Nb6Cr2Sn (Imm2), biaxially strained by +3% in the (001) plane / r2SCAN / cell volume per atom: 17.4 Å³ per atom